{"formula": "Li4GeCO6", "sg": "C2", "xc": "r2SCAN meta-GGA", "formation energy from the elements [eV/atom]": -1.99}
{"formula": "YAl3O6", "sg": "R3", "xc": "TPSS", "remark": "doubtful: it includes the strain energy of another functional's geometry", "formation energy from the elements [eV/atom]": -3.20}
{"formula": "ZrPtNi2Si4", "sg": "Pm", "xc": "DFT (PBEsol)", "formation energy from the elements [eV/atom]": -0.55}
{"formula": "MgCoGe2O6", "sg": "C2/c", "xc": "PBE+U", "formation energy from the elements [eV/atom]": -2.18}
{"formula": "CuCo", "sg": "P3m1", "xc": "DFT (PBE)", "formation energy from the elements [eV/atom]": 0.06}
{"formula": "Al7As3Sb4", "sg": "Cm", "xc": "DFT (PBEsol)", "formation energy from the elements [eV/atom]": -0.23}
{"formula": "AuAgNi2In2", "sg": "P-6m2", "xc": "PET-OMat-S (machine-learned potential)", "formation energy from the elements [eV/atom]": 0.08}
{"formula": "Ag3SbO4", "sg": "P-43n", "xc": "SevenNet-l3i5 (machine-learned potential)", "formation energy from the elements [eV/atom]": -0.55}